Computed values

Calculations on V3S3SeTe2 [Cm] (on the lattice of Mo3S3SeTe2) with LDA yield a theoretical band gap of 0.00 eV.

With PET-OMat-S (machine-learned potential), we obtain for Zr2AuZn [I4/mmm] a volume of 19.2 Å³ per atom.

With PBEsol, we obtain for Ba4P2IBr [P2/m] (remark: doubtful) a hole mass (harmonic mean over directions) of 1.285 m_e.

With PBEsol, we obtain for MgBe5S2Te4 [P3m1] (+3% uniaxial strain along [0001]) a theoretical smallest direct gap of 0.656 eV.

Calculations on Lu2WMo [P4mm] with r²SCAN yield a density of 12.21 g/cm³, a mean distance to the nearest neighbour of 2.836 Å, a lattice constant a of 3.273 Å, a lattice constant c of 7.996 Å and a mean distance from the Lu site to its 13 nearest neighbours of 3.308 Å.

Calculations on Zn5SSe3Te [R3m] with PBEsol+U yield a mean electron mass of 0.12 electron masses.

Calculations on ZnPbBi2 [I-42d] with r²SCAN+SOC yield a density of states within about 0.2 eV of the Fermi level of 0.193 states/eV per atom.

With HSE06, we obtain for In4C3 [R-3m] a theoretical band gap of 0.00 eV.